Computed values

r2SCAN gives orthorhombic Sc<sub>5</sub>Si<sub>2</sub>Te<sub>2</sub> in Cmce, No. 64 a volume of 21 Å³ per atom.
HSE06+D3 predicts that orthorhombic MnIn<sub>2</sub>F<sub>6</sub> in Imma, No. 74 has a volume of 18 Å³ per atom.
r²SCAN+U predicts that trigonal GdCrTeO<sub>6</sub> in P-31c, No. 163 has a volume of 13 Å³ per atom.
r²SCAN+U predicts that NaBaCe2(CO3)4F in P63/mmc has a volume of 12 Å³ per atom.
r2SCAN gives tetragonal Sr<sub>8</sub>Bi<sub>4</sub>H<sub>2</sub>O in I4/mmm, No. 139 a volume of 30 Å³ per atom.
r2SCAN predicts that monoclinic Er<sub>5</sub>Ir<sub>2</sub>O<sub>12</sub> in C2/m, No. 12 has a volume of 13 Å³ per atom.
r²SCAN+rVV10 predicts that Sn6Te5 in C2/m has a volume of 31 Å³ per atom.
HSE06+D3 predicts that MgSn2O3 in Cmcm has a volume of 15 Å³ per atom.